First-principles data

DFT-PBE run on AlAsNi₂ [Pmn2₁], -0.8% (001) biaxial strain finished: maximum first-shell Al–neighbour separation r_max = 2.796 Å, relative change in the (001) interplanar spacing = 0.964 %
GFN1-xTB (tight binding) run on Si₂Sn [I4/mmm], -1.5% (110) biaxial strain finished: E_strain = 4.714 meV atom⁻¹, average in-plane stress (σxx + σyy)/2 (tensile > 0) = -3.766 GPa
DFT-PBEsol run on COSrZr [P3m1] finished: formation energy = -1.45 eV/atom
DFT-PBEsol run on In2BiSe4 [P4/nnc] finished: average electron effective mass = 0.28 m₀
DFT-PBEsol run on YGaAlN3 [Imm2], +1.6% biaxial strain in the (001) plane finished: theoretical minimum direct band gap = 1.445 eV
DFT-PBE run on O₆Pb₂TiZr [R3m] finished: theoretical minimum direct band gap = 2.788 eV
DFT-PBEsol run on N₅Nb₂Ru₂Zr [Imm2], 10 GPa finished: electronic DOS in a window of about ±0.2 eV centered on the Fermi energy = 0.492 states/eV per atom
PET-OMat-S (machine-learned potential) run on ordered Hf₀.₅Ti₀.₅N [P4/mmm] finished: formation energy = -1.77 eV/atom